Calculated properties

| compound | symmetry | case | lab value | functional | result |
|---|---|---|---|---|---|
| Pb5CdTe6 | C2/m, No. 12 | uniaxially strained by -1% along [100] | - | DFT (PBEsol) | unit cell dimension a 7.718 angstrom; lattice parameter b 13.54 angstrom; unit cell dimension c 7.851 angstrom; ρ 8.218 g cm⁻³; avg. NN distance rNN 3.110 angstrom; minimum first-shell distance around Cd 3.052 angstrom |
| Pb2MoWO8 | I-4, No. 82 | - | PbMo0.5W0.5O4 (alloy, tungstenian wulfenite (chillagite), I41/a): density 7.5 g/cm³ (single crystal, natural mineral, specific gravity, W:Mo about 1:1) | DFT (PBEsol) | unit cell dimension a 5.447 angstrom; unit cell dimension c 11.94 angstrom; ρ 7.710 g cm⁻³; avg. NN distance rNN 1.923 angstrom; minimum first-shell distance around Pb 2.581 angstrom; longest Pb bond length in the first coordination shell 2.623 angstrom |
| Zr4CP4 | I4/mmm, No. 139 | biaxial ε∥ = +1.5%, (001) plane | - | DFT (PBEsol) | unit cell dimension a 4.654 angstrom; unit cell dimension c 19.80 angstrom; ρ 3.877 g cm⁻³; avg. NN distance rNN 2.452 angstrom; minimum first-shell distance around Zr 2.327 angstrom; longest Zr bond length in the first coordination shell 2.525 angstrom |
| Y2NiIn8 | P4/mmm | - | - | DFT (PBE) | unit cell dimension a 4.631 angstrom; unit cell dimension c 12.11 angstrom |
| C15 ScAl2 | - | - | a = 7.58 Å (Cu2Mg type), density 3.017 g/cm³ (X-ray density) | DFT (PBEsol) | unit cell dimension a 7.527 angstrom; ρ 3.081 g cm⁻³; avg. NN distance rNN 2.814 angstrom; minimum first-shell distance around Sc 3.121 angstrom; longest Sc bond length in the first coordination shell 3.259 angstrom |
| MgCdZn2O4 | P3m1, No. 156 | biaxial ε∥ = +2.25%, (11-20) plane | - | DFT (PBE) | unit cell dimension a 3.390 angstrom; unit cell dimension c 11.24 angstrom; ρ 5.035 g cm⁻³; avg. NN distance rNN 2.031 angstrom; minimum first-shell distance around O 1.996 angstrom; longest O bond length in the first coordination shell 2.267 angstrom |
| Mo4Cr2InO17 | P-3m1, No. 164 | - | - | PBE+U | unit cell dimension a 5.515 angstrom; unit cell dimension c 14.16 angstrom |
| In2ScAlO6 | I4/m, No. 87 | under 4 GPa | - | r2SCAN meta-GGA | unit cell dimension a 5.398 angstrom; unit cell dimension c 7.406 angstrom; ρ 6.119 g cm⁻³; avg. NN distance rNN 1.941 angstrom; average nearest-neighbor distance at the 4-coordinate In site 2.245 angstrom |